First-principles data

CsAlMo2O8 (cesium aluminum molybdate) in P-3; r2SCAN; volumetric mass density: 3.75 g/cm3; cohesive energy: 5.64 eV/atom